Calculations on F on C's site in C in Fd-3m (charge +1, no free-carrier scattering, 1e20 defects/cm³) with HSE06 (partly with r2SCAN force constants) + T-matrix and Boltzmann transport (remark: the same calculation in r2SCAN missed its lab check on dopants that give free carriers; from a small supercell, whose images affect the defect strongly) yield a mean phonon-defect scattering rate (4 THz) of 0.82 ns⁻¹, a mean phonon-defect scattering rate (6 THz) of 7.6 ns⁻¹, a mean phonon-defect scattering rate (8 THz) of 230 ns⁻¹, a mean phonon-defect scattering rate (12 THz) of 100 ns⁻¹, a mean phonon-defect scattering rate (16 THz) of 110 ns⁻¹ and a mean phonon-defect scattering rate (24 THz) of 110 ns⁻¹.
With r2SCAN + T-matrix and Boltzmann transport, we obtain for interstitial P in diamond-cubic Ge in Fd-3m (charge +1, no free-carrier scattering, 1e20 defects/cm³) (remark: this method missed its lab check on dopants that give free carriers) a mean phonon-defect scattering rate (0.5 THz) of 1.4 ns⁻¹, a mean phonon-defect scattering rate (1 THz) of 180 ns⁻¹, a mean phonon-defect scattering rate (1.5 THz) of 58 ns⁻¹, a mean phonon-defect scattering rate (2 THz) of 88 ns⁻¹, a mean phonon-defect scattering rate (3 THz) of 73 ns⁻¹ and a mean phonon-defect scattering rate (4 THz) of 62 ns⁻¹.
With PBEsol (partly with r2SCAN force constants) + T-matrix and Boltzmann transport, we obtain for the W_Al defect in AlN (N_defect = 1e20 cm^-3, charge state +3, free-carrier scattering omitted) (remark: the same calculation in r2SCAN missed its lab check on dopants that give free carriers; the defect's scattering is probably a little low) a mean phonon-defect scattering rate (2 THz) of 10 ns⁻¹, a mean phonon-defect scattering rate (3 THz) of 240 ns⁻¹, a mean phonon-defect scattering rate (4 THz) of 400 ns⁻¹, a mean phonon-defect scattering rate (6 THz) of 120 ns⁻¹, a mean phonon-defect scattering rate (8 THz) of 150 ns⁻¹ and a mean phonon-defect scattering rate (12 THz) of 200 ns⁻¹.
Calculations on the In_Ga defect in GaSb (neutral point defects, number density 1·10²⁰ cm⁻³) with PBEsol (partly with r2SCAN force constants) + T-matrix and Boltzmann transport (remark: the same calculation in r2SCAN missed its lab check; the host's gap nearly or wholly closes in this functional) yield a mean phonon-defect scattering rate (0.5 THz) of 0.021 ns⁻¹, a mean phonon-defect scattering rate (1 THz) of 1.4 ns⁻¹, a mean phonon-defect scattering rate (1.5 THz) of 32 ns⁻¹, a mean phonon-defect scattering rate (2 THz) of 16 ns⁻¹ and a mean phonon-defect scattering rate (3 THz) of 0.86 ns⁻¹.
Calculations on the Taᵢ defect in cubic BAs in F4̄3m, cubic (N_defect = 1e20 cm^-3, charge state +1, free-carrier scattering omitted) with r2SCAN + T-matrix and Boltzmann transport (remark: this method missed its lab check on dopants that give free carriers) yield a mean phonon-defect scattering rate (1.5 THz) of 8.5 ns⁻¹, a mean phonon-defect scattering rate (2 THz) of 47 ns⁻¹, a mean phonon-defect scattering rate (3 THz) of 300 ns⁻¹, a mean phonon-defect scattering rate (4 THz) of 180 ns⁻¹, a mean phonon-defect scattering rate (6 THz) of 140 ns⁻¹ and a mean phonon-defect scattering rate (8 THz) of 120 ns⁻¹.
With PBEsol (partly with r2SCAN force constants) + T-matrix and Boltzmann transport, we obtain for As on Ge's site in rutile GeO2 in P42/mnm (charge +1, no free-carrier scattering, 1e20 defects/cm³) (remark: the same calculation in r2SCAN missed its lab check on dopants that give free carriers; the defect's scattering is probably a little low; the change in the bonds probably reaches beyond the atoms calculated) a mean phonon-defect scattering rate (1.5 THz) of 0.044 ns⁻¹, a mean phonon-defect scattering rate (2 THz) of 0.15 ns⁻¹, a mean phonon-defect scattering rate (3 THz) of 0.94 ns⁻¹, a mean phonon-defect scattering rate (4 THz) of 4.6 ns⁻¹, a mean phonon-defect scattering rate (6 THz) of 20 ns⁻¹ and a mean phonon-defect scattering rate (8 THz) of 18 ns⁻¹.
With r2SCAN + T-matrix and Boltzmann transport, we obtain for Mg on Si's site in 4H-SiC in P63mc (4H polytype, quasi-cubic (k) Si site, charge -2, no free-carrier scattering, 1e20 defects/cm³) (remark: this method missed its lab check on dopants that give free carriers; the defect's scattering is probably a little low) a mean phonon-defect scattering rate (2 THz) of 0.077 ns⁻¹, a mean phonon-defect scattering rate (3 THz) of 0.38 ns⁻¹, a mean phonon-defect scattering rate (4 THz) of 1.3 ns⁻¹, a mean phonon-defect scattering rate (6 THz) of 13 ns⁻¹, a mean phonon-defect scattering rate (8 THz) of 120 ns⁻¹ and a mean phonon-defect scattering rate (12 THz) of 59 ns⁻¹.
With r2SCAN + T-matrix and Boltzmann transport, we obtain for Sb on Ga's site in β-Ga2O3 in C2/m (octahedral Ga site, charge +2, no free-carrier scattering, 1e20 defects/cm³) (remark: this method missed its lab check on dopants that give free carriers; the defect's scattering is probably a little low) a mean phonon-defect scattering rate (1.5 THz) of 0.98 ns⁻¹, a mean phonon-defect scattering rate (2 THz) of 4.8 ns⁻¹, a mean phonon-defect scattering rate (3 THz) of 26 ns⁻¹, a mean phonon-defect scattering rate (4 THz) of 62 ns⁻¹ and a mean phonon-defect scattering rate (6 THz) of 56 ns⁻¹.
With HSE06 (partly with r2SCAN force constants) + T-matrix and Boltzmann transport, we obtain for the Na_B defect in zincblende BN (N_defect = 1e20 cm^-3, charge state -2, free-carrier scattering omitted) (remark: the same calculation in r2SCAN missed its lab check on dopants that give free carriers; the defect's scattering is probably a little low) a mean phonon-defect scattering rate (3 THz) of 0.48 ns⁻¹, a mean phonon-defect scattering rate (4 THz) of 1.9 ns⁻¹, a mean phonon-defect scattering rate (6 THz) of 32 ns⁻¹, a mean phonon-defect scattering rate (8 THz) of 570 ns⁻¹, a mean phonon-defect scattering rate (12 THz) of 100 ns⁻¹ and a mean phonon-defect scattering rate (16 THz) of 130 ns⁻¹.
Calculations on the As_In defect in ZnInGaO₄ in R3m, rhombohedral (ordered structure, neutral charge state, defect concentration 1×10²⁰ cm⁻³) with PBEsol (partly with r2SCAN force constants) + T-matrix and Boltzmann transport (remark: the same calculation in r2SCAN missed its lab check; the real, disordered material conducts heat much less well) yield a mean phonon-defect scattering rate (0.5 THz) of 0.019 ns⁻¹, a mean phonon-defect scattering rate (1 THz) of 0.31 ns⁻¹, a mean phonon-defect scattering rate (1.5 THz) of 15 ns⁻¹, a mean phonon-defect scattering rate (2 THz) of 40 ns⁻¹, a mean phonon-defect scattering rate (3 THz) of 70 ns⁻¹ and a mean phonon-defect scattering rate (4 THz) of 48 ns⁻¹.
With PBEsol (partly with r2SCAN force constants) + T-matrix and Boltzmann transport, we obtain for the W_Sn defect in rutile SnO₂ in P4₂/mnm, tetragonal (N_defect = 1e20 cm^-3, charge state +2, free-carrier scattering omitted) (remark: the same calculation in r2SCAN missed its lab check on dopants that give free carriers; the defect's scattering is probably a little low; the change in the bonds probably reaches beyond the atoms calculated) a mean phonon-defect scattering rate (1.5 THz) of 2.5 ns⁻¹, a mean phonon-defect scattering rate (2 THz) of 56 ns⁻¹, a mean phonon-defect scattering rate (3 THz) of 74 ns⁻¹, a mean phonon-defect scattering rate (4 THz) of 68 ns⁻¹, a mean phonon-defect scattering rate (6 THz) of 76 ns⁻¹ and a mean phonon-defect scattering rate (8 THz) of 150 ns⁻¹.
With r2SCAN + T-matrix and Boltzmann transport, we obtain for the Si_Hf defect in monoclinic HfO₂ (N_defect = 1e20 cm^-3, charge state -2, free-carrier scattering omitted) (remark: this method missed its lab check on dopants that give free carriers; the defect's scattering is probably a little low; the host's anharmonic force constants fit less well than usual) a mean phonon-defect scattering rate (1.5 THz) of 5.6 ns⁻¹, a mean phonon-defect scattering rate (2 THz) of 19 ns⁻¹, a mean phonon-defect scattering rate (3 THz) of 53 ns⁻¹, a mean phonon-defect scattering rate (4 THz) of 77 ns⁻¹, a mean phonon-defect scattering rate (6 THz) of 92 ns⁻¹ and a mean phonon-defect scattering rate (8 THz) of 120 ns⁻¹.
With r2SCAN + T-matrix and Boltzmann transport, we obtain for the C_Al defect in alpha-Al₂O₃ in R3̄c, rhombohedral (q = 0, 1 unpaired e⁻, off-site C, n_def = 1 × 10²⁰ cm⁻³) (remark: this method missed its lab check; leaves out scattering by the defect's spin or reorientation) a mean phonon-defect scattering rate (2 THz) of 0.46 ns⁻¹, a mean phonon-defect scattering rate (3 THz) of 2.4 ns⁻¹, a mean phonon-defect scattering rate (4 THz) of 8.4 ns⁻¹, a mean phonon-defect scattering rate (6 THz) of 75 ns⁻¹, a mean phonon-defect scattering rate (8 THz) of 130 ns⁻¹ and a mean phonon-defect scattering rate (12 THz) of 170 ns⁻¹.
With PBEsol (partly with r2SCAN force constants) + T-matrix and Boltzmann transport, we obtain for the P_Si defect in β-Si₃N₄ (N_defect = 1e20 cm^-3, charge state +1, free-carrier scattering omitted) (remark: the same calculation in r2SCAN missed its lab check on dopants that give free carriers; the defect's scattering is probably a little low; this method makes the pure crystal's conductivity far too high) a mean phonon-defect scattering rate (2 THz) of 0.049 ns⁻¹, a mean phonon-defect scattering rate (3 THz) of 0.45 ns⁻¹, a mean phonon-defect scattering rate (4 THz) of 0.70 ns⁻¹, a mean phonon-defect scattering rate (6 THz) of 4.3 ns⁻¹, a mean phonon-defect scattering rate (8 THz) of 14 ns⁻¹ and a mean phonon-defect scattering rate (12 THz) of 24 ns⁻¹.
Calculations on Se on As's site in zinc-blende AlAs in F-43m (charge +1, no free-carrier scattering, 1e20 defects/cm³) with r2SCAN + T-matrix and Boltzmann transport (remark: this method missed its lab check on dopants that give free carriers; the defect's scattering is probably a little low; the change in the bonds probably reaches beyond the atoms calculated) yield a mean phonon-defect scattering rate (0.5 THz) of 0.00062 ns⁻¹, a mean phonon-defect scattering rate (1 THz) of 0.012 ns⁻¹, a mean phonon-defect scattering rate (1.5 THz) of 0.076 ns⁻¹, a mean phonon-defect scattering rate (2 THz) of 0.42 ns⁻¹, a mean phonon-defect scattering rate (3 THz) of 3.8 ns⁻¹ and a mean phonon-defect scattering rate (4 THz) of 2.6 ns⁻¹.
Calculations on the Cᵢ defect in MgO (charge state 0, 2 unpaired spins, defect concentration 1e20 cm⁻³) with HSE06 (partly with r2SCAN force constants) + T-matrix and Boltzmann transport (remark: the same calculation in r2SCAN missed its lab check; leaves out scattering by the defect's spin or reorientation) yield a mean phonon-defect scattering rate (2 THz) of 6.7 ns⁻¹, a mean phonon-defect scattering rate (3 THz) of 48 ns⁻¹, a mean phonon-defect scattering rate (4 THz) of 170 ns⁻¹, a mean phonon-defect scattering rate (6 THz) of 190 ns⁻¹, a mean phonon-defect scattering rate (8 THz) of 220 ns⁻¹ and a mean phonon-defect scattering rate (12 THz) of 210 ns⁻¹.